First-principles data

| Formula | Case | Functional | Remark | Result |
|---|---|---|---|---|
| substitutional La on the Hf site in the TiN(001)/m-HfO2(010)/TiN(001) metal–insulator–metal stack | in m-HfO2, 4.5 Å from the outermost atomic plane of the electrode at interface 1, coordinated by 6 O, 9.4×10¹³ cm⁻² | LAK | one site in one model; the defect moves or rebonds away from this site; includes a wider rearrangement of the stack; not checked against measurements | formation energy at the electrode Fermi level, referenced to dhcp La and hcp Hf -1.88 eV |
| N_O in Mo(110)/m-HfO2(010)/Mo(110) (O excess of 5.6 nm⁻²) | in m-HfO2, 7.3 Å from the outermost atomic plane of the electrode at interface 1, coordinated by 3 Hf, 9.4×10¹³ cm⁻² | LAK | one site in one model; not checked against measurements | formation energy with the electron reservoir at the electrode Fermi level and N2 and O2 molecules as the atomic reservoirs 3.87 eV |
| N vacancy in a stack of monoclinic ZrO2(010) sandwiched between TiN(001) electrodes | electrode termination layer at interface 1, number of Ti neighbours = 5, sheet density 9.2×10¹³/cm² | r2SCAN | one site in one model; not checked against measurements | E_form (EF = electrode Fermi level, μ referenced to molecular N2) 2.91 eV |
| substitutional F at the O site in orthorhombic Hf0.5Zr0.5O2 between TiN(111) electrodes with an excess of 5.6 O per nm² | N = 6.3×10¹³ cm⁻², 1.3 Å from the electrode's outermost plane at interface 2, site with 3 Ti and 1 Zr bonds | HSE06 | one site in one model; run without spin; not checked against measurements | formation energy with the electron reservoir at the electrode Fermi level and F2 and O2 molecules as the atomic reservoirs 0.89 eV |
| Ru vacancy in a stack of amorphous SiO2 between Ru(0001) electrodes with 1.1 more O per nm² | located in the electrode at a distance of 4.2 Å from interface #1, CN = 12 (Ru), areal concentration 10.5×10¹³ cm⁻² | r2SCAN | one site in one model; not checked against measurements | formation energy at the electrode's Fermi level (against hcp Ru) 2.75 eV |
| W vacancy in a stack of amorphous SiO2 between W(110) electrodes with 1.8 more O per nm² | at interface 1, in the electrode monolayer next to the oxide, with 2 O–defect and 8 W–defect bonds, 8.8×10¹³ cm⁻² | r2SCAN | one site in one model; not checked against measurements | formation energy at the electrode's Fermi level (against bcc W) 1.28 eV |
| N on O's site in a stack of amorphous HfO2 between Ti3AlC(001) electrodes | 1.6 Å from the electrode's outer plane at interface 1, at a site bonded to 1 Al + 2 Hf, 7.2×10¹³ per cm² | PBEsol | one site in one model; not checked against measurements | formation energy with the electron reservoir at the electrode Fermi level and N2 and O2 molecules as the atomic reservoirs 2.75 eV |
| interstitial oxygen in a stack of amorphous Al2O3 sandwiched between Pt(111) electrodes | interface 1, 3.9 Å on the electrode side, density per area 9.9×10¹³ cm⁻² | LAK | one site in one model; includes a wider rearrangement of the stack; run without spin; not checked against measurements | E_form (EF = electrode Fermi level, μ referenced to molecular O2) 0.89 eV |
| nitrogen vacancy in an O-excess (1.7 nm⁻²) stack of amorphous SiO2 between TiN(001) electrodes | electrode termination layer at interface 1, number of Ti neighbours = 5, sheet density 8.6×10¹³/cm² | PBEsol | one site in one model; not checked against measurements | E_form (EF = electrode Fermi level, μ referenced to molecular N2) 2.71 eV |
| interstitial H in a stack of amorphous Al2O3 between TiN(001) electrodes | 3.6 Å inside the electrode from interface 2, 8.6×10¹³ per cm² | LAK | one site in one model; not checked against measurements | E_form (EF = electrode Fermi level, μ referenced to molecular H2) 2.53 eV |
| O_i in an a-Al2O3 stack with TaN(001) electrodes on both sides | N = 8.0×10¹³ cm⁻², 1.9 Å from the electrode's outermost plane at interface 1 | PBEsol | one site in one model; not checked against measurements | E_form (EF = electrode Fermi level, μ referenced to molecular O2) -5.11 eV |
| H on O's site in a stack of amorphous Al2O3 between Mo(110) electrodes | 0.9 Å from the electrode's outer plane at interface 1, at a site bonded to 1 Al + 3 Mo, 8.9×10¹³ per cm² | HSE06 | one site in one model; the defect moves or rebonds away from this site; includes a wider rearrangement of the stack; not checked against measurements | formation energy with the electron reservoir at the electrode Fermi level and H2 and O2 molecules as the atomic reservoirs 3.39 eV |
| interstitial oxygen in a stack of amorphous HfO2 sandwiched between W(110) electrodes | interface 1, 3.4 Å on the electrode side, density per area 8.8×10¹³ cm⁻² | HSE06 | one site in one model; includes a wider rearrangement of the stack; not checked against measurements | E_form (EF = electrode Fermi level, μ referenced to molecular O2) 0.52 eV |
| TaN(001)/a-HfO2/TaN(001) stack with 4.8 excess O nm⁻² and an interstitial N | N = 8.0×10¹³ cm⁻², 1.6 Å from the electrode's outermost plane at interface 1 | r2SCAN | one site in one model; not checked against measurements | E_form (EF = electrode Fermi level, μ referenced to molecular N2) 0.14 eV |
| Al on W's site in a stack of orthorhombic Hf0.5Zr0.5O2 between W(001) electrodes | at interface 1, in the electrode monolayer next to the oxide, with 2 Hf–defect and 8 W–defect bonds, 7.5×10¹³ cm⁻² | PBEsol | one site in one model; not checked against measurements | formation energy at the electrode's Fermi level (against fcc Al and bcc W) -0.90 eV |
| TiN(001)/a-Ta2O5/TiN(001) stack with 5.2 excess O nm⁻² and an interstitial H | N = 8.6×10¹³ cm⁻², 2.4 Å from the electrode's outermost plane at interface 1 | LAK | one site in one model; not checked against measurements | E_form (EF = electrode Fermi level, μ referenced to molecular H2) -0.24 eV |
| substitutional Mg at the Al site in amorphous Al2O3 between two Ru(0001) electrodes | N = 10.5×10¹³ cm⁻², 2.4 Å from the electrode's outermost plane at interface 1, site with 3 O and 2 Ru bonds | HSE06 | one site in one model; run without spin; a hybrid's energy for a metal is a doubtful reference; not checked against measurements | formation energy at the electrode's Fermi level (against hcp Mg and fcc Al) 0.91 eV |
| Al in place of W in the W(110)/Al2O3 (amorphous)/W(110) heterostructure with a surplus of 6.2 O per nm² | at interface 1, in the electrode monolayer next to the oxide, with 2 O–defect and 6 W–defect bonds, 8.8×10¹³ cm⁻² | PBEsol | one site in one model; includes a wider rearrangement of the stack; not checked against measurements | formation energy at the electrode's Fermi level (against fcc Al and bcc W) -0.72 eV |
| O_i in a supercell of m-HfO2(001) between TaC(001) electrode slabs | interface 2, 3.9 Å on the electrode side, density per area 7.5×10¹³ cm⁻² | LAK | one site in one model; not checked against measurements | E_form (EF = electrode Fermi level, μ referenced to molecular O2) 1.68 eV |
| substitutional C_O in the a-SiO2-based stack between Mo(110) electrodes, O excess 1.8 nm⁻² | within the amorphous SiO2 layer, d = 9.0 Å from the electrode's outermost plane, interface 1, 2 Si neighbours, 8.9×10¹³ cm^-2 | HSE06 | one site in one model; includes a wider rearrangement of the stack; not checked against measurements | formation energy at the electrode Fermi level, referenced to graphite and molecular O2 8.04 eV |
| an N vacancy in a stack of amorphous SiO2 between TaN(001) electrodes with 4.0 more O per nm² | in the electrode's outer plane at interface 1, at a site bonded to 5 Ta, 8.0×10¹³ per cm² | PBEsol | one site in one model; not checked against measurements | E_form (EF = electrode Fermi level, μ referenced to molecular N2) 2.51 eV |